DFT results

When the etch step (*O)3SiF + H2O(g) → (*O)2SiF(OH) + *OH (H2O breaking the Si-O back bond; biaxially strained by +2%) on hydroxylated (101) face of α-cristobalite (SiO2) bearing 4.9 Q³ silanols per nm² (A_cell = 1.70 nm²) is calculated with r²SCAN+rVV10, the change Δp in the outward component of the cell's electric dipole moment from the starting surface to the final state with products adsorbed is 0.20 e Å.